Calculated properties

hexagonal WP (112̄0) in P6̄m2 (slab thickness = 9.6 Å) was studied in PBEsol, where its density of states within about 0.2 eV of the Fermi energy equals 0.721 states/eV per atom. orthorhombic SnPb₂SiCGe₃ (010) in Amm2 (slab thickness = 8.3 Å) was studied in PBEsol, where its density of states within about 0.2 eV of the Fermi energy equals 0.319 states/eV per atom. A (0001) film of ordered Hf₀.₂₅Ti₀.₇₅ (approx. thickness 9 Å, In instead of the outermost Hf) was studied in LDA, where its density of states within about 0.2 eV of the Fermi energy equals 1.619 states/eV per atom, its spin polarization ratio near the Fermi energy equals -0.46 % and its highest spin magnetic moment among all atomic sites equals 0.041 μ_B. B2 RuAl (110) (slab thickness = 6.3 Å) was studied in PBEsol, where its density of states within about 0.2 eV of the Fermi energy equals 0.926 states/eV per atom. Within LDA, a (111) film of AuIn₂ (approx. thickness 11 Å, Al instead of the outermost In) is found to have a density of states within about 0.2 eV of the Fermi energy of 0.387 states/eV per atom. trigonal TiNb₃Ru₆Al₂ (101̄0) in P3̄m1 (slab thickness = 11.3 Å) was studied in r2SCAN, where its density of states within about 0.2 eV of the Fermi energy equals 0.496 states/eV per atom. Within LDA, tetragonal Co₂ZrSi₂ (100) in I4/mmm (slab thickness = 3.7 Å) is found to have a density of states within about 0.2 eV of the Fermi energy of 0.921 states/eV per atom. Within PBEsol, hexagonal ZrN (101̄0) in P6₃/mmc (slab thickness = 5.5 Å) is found to have a density of states within about 0.2 eV of the Fermi energy of 0.241 states/eV per atom. orthorhombic Fe₂Ni₃ (001) in Immm (slab thickness = 19.0 Å) was studied in LDA, where its density of states within about 0.2 eV of the Fermi energy equals 0.969 states/eV per atom, its spin polarization ratio near the Fermi energy equals -65.88 % and its highest spin magnetic moment among all atomic sites equals 2.678 μ_B. monoclinic TaWS₄ in Cm was studied in rev-vdW-DF2, where its density of states within about 0.2 eV of the Fermi energy equals 0.413 states/eV per atom. tetragonal MnCuZn₂ (110) in P4/mmm (slab thickness = 7.7 Å) was studied in PBE, where its density of states within about 0.2 eV of the Fermi energy equals 0.624 states/eV per atom, its spin polarization ratio near the Fermi energy equals -34.39 % and its highest spin magnetic moment among all atomic sites equals 3.473 μ_B. The (010) surface of Ta3CN2 in Amm2 (18.3 Å film) was studied in PBEsol, where its density of states within about 0.2 eV of the Fermi energy equals 0.350 states/eV per atom.